Calculated properties

We ran transition-state theory on rev-vdW-DF2//r2SCAN+rVV10 (no better than guessing on published processes) on the initial uptake of MoCl5 after the inhibitor trimethoxy(propyl)silane (100 Pa; a layer with a one-molecule gap in each cell wherever it stays) on TiN(111) with a monolayer of O occupying the next N sites and an H:O ratio of 1:3 in that layer, versus amorphous SiO$_{2}$ with 4.1 OH per nm² (precursor pressure at the surface 10 Pa) (remark: this method missed its lab check on sticking probabilities; first steps on ideal surfaces, not a film's selectivity; one patch of a glass that a learned potential made; the slab has a lower form; this approach missed its lab check on selectivity; uptake on SiO2 may be too low; uptake on oxidised TiN is rough) and found that its lg of the uptake rate on surface-oxidised TiN relative to that on SiO$_{2}$, at 250 °C is 2.0, its lg of the uptake rate on surface-oxidised TiN relative to that on SiO$_{2}$, at 400 °C is 2.5 and its lg of the uptake rate on surface-oxidised TiN relative to that on SiO$_{2}$, at 550 °C is 2.8.